crystal	symmetry	case	functional	result
NaLaOsH6	F-43m	-	r2SCAN meta-GGA	modulus of rigidity (G) 36 GPa; E-modulus 90 GPa
CsLi2BS3	Pnma	-	r2SCAN+rVV10	equilibrium crystal shape (ECS) elongation 1.15; flatness of the minimum-surface-energy crystal shape 1.09; largest {hkl} Wulff area fraction 52 %; ⟨γ⟩_Wulff 0.315 J m⁻²; ΔE_f (5 nm particle) -1.192 eV atom⁻¹; particle sphericity from the Wulff construction 0.89
BaSi6N8	Imm2	-	r2SCAN meta-GGA	magnetization M 0.00 μB/atom
ferroelectric SBT	-	-	r2SCAN+rVV10, without spin-orbit coupling, averaged at 300 K, over all directions	mean hole effective mass m_h* 3.26 m0
potassium barium osmium oxide (K2BaOsO6)	P21/c	no spin	r2SCAN meta-GGA	V/N 16.7 Å³ per atom
scandium aluminum nitride (ScAl3N4)	Cm	(11-1)-oriented surface	r2SCAN meta-GGA	surface energy σ 1.91 J m⁻²
Fe-Co compound Fe2Co5	C2/m	dilute Li solute	r2SCAN meta-GGA	solution enthalpy ΔH_sol of lithium 0.41 eV; lithium solution energy E_sol at saturation 0.41 eV; volume change per Li solute atom -1.2 Å³
zinc nickel oxide (ZnNi9O10)	P-1	-	r2SCAN+U+rVV10	V/N 9.1 Å³ per atom
BaGeSi3O9	P-6c2	-	r2SCAN+rVV10	compression modulus 139 GPa
Sr-Ag-Zn compound Sr2AgZn7	Amm2	V_Zn⁰	r2SCAN+rVV10	change in total supercell magnetisation on introducing a vacancy 0.00 μ_B
magnesium mercury telluride (MgHgTe2)	R3m	-	DD-r2SCANH with spin-orbit coupling	calculated energy band gap 0.91 eV
lanthanum bismuth oxide (La3BiO2)	I4/mmm	V_La⁰	r2SCAN meta-GGA	change in total supercell magnetisation on introducing a vacancy 0.00 μ_B